formula & symmetry & case & functional & remark & result \\
\hline
Al$_7$CuSc$_3$Ge (010) surface & Pmmm & - & r2SCAN & - & specific surface energy 1.33 J/m² \\
AuAgTl$_2$Ge$_2$Te$_6$ (111) surface & C2/c & - & r2SCAN & - & specific surface energy 0.22 J/m² \\
Ge$_2$Se (201) surface & Cmmm & - & r2SCAN & - & IP 4.87 eV \\
Fe$_2$NaCsSi$_2$O$_8$ & P2$_1$ & - & r2SCAN+U+rVV10 & - & maximum local magnetic moment 3.82 Bohr magnetons; spontaneous magnetization 0.00 T; energy of the lowest non-ferromagnetic order relative to the ferromagnetic state -23 meV per magnetic atom \\
copper(I) selenide & Pca2$_1$ & wavelength: 980, thickness: 1500, diameter: 20, bias: 2, gap: HSE06, bands: hse06, electron mobility: 400 & HSE06, with r2SCAN's spin-orbit correction & with an input set by hand & calculated absorber energy bandgap (E$_g$) in the photodiode 0.85 eV \\
Fe2Al3Si & Fd-3m & - & r2SCAN & - & magnetic moment per atom 0.00 μB/atom \\
DyZrNS2 & C2/m & - & HSE06 & 4f levels left out & calculated E$_{gap}$ 2.24 eV \\
In$_8$Ag$_6$Cu$_3$Eu$_2$ & R-3m & - & r2SCAN & the magnetic order is undecided & maximum local magnetic moment 6.89 Bohr magnetons; spontaneous magnetization 0.00 T; modulus of the electron spin polarization P(E$_F$) 0.00 %; energy of the lowest non-ferromagnetic order relative to the ferromagnetic state -3 meV per magnetic atom \\
ZnCu$_5$Si & P4/mmm & - & r2SCAN, from the Fermi surface & - & directionally averaged Drude plasma energy 7.46 eV \\
Ag2ZnSnS4 & I-42m & - & HSE06 & - & calculated minimum direct band gap 1.34 eV \\
Sc$_4$O$_3$N & Pm-3m & - & r2SCAN & - & magnetic moment per atom 0.00 μB/atom \\
LiGe$_3$N$_4$ & Imm2 & - & r2SCAN+rVV10 & - & magnetic moment per atom 0.00 μB/atom \\
Ta$_4$Ti$_4$ZnCu$_5$O$_{24}$ & P222 & - & Meep, on r2SCAN+U with the gap of HSE06 & - & extinction ratio of the wire grid at 193 nm 53.3 dB; wire-grid transmittance T at λ = 193 nm 28 % \\
Mn$_3$Tb$_4$GeO$_{14}$ (21-31) surface & R-3m & - & r2SCAN+rVV10 & may be polar & specific surface energy 1.73 J/m² \\
Co$_4$KTe$_4$ & Amm2 & - & r2SCAN & - & ρ 5.18 g/cc; cohesive energy 3.42 eV/atom \\
Al$_5$Co$_4$Fe$_4$Si$_3$ & P-43m & - & r2SCAN, from the Fermi surface & - & directionally averaged Drude plasma energy 3.74 eV \\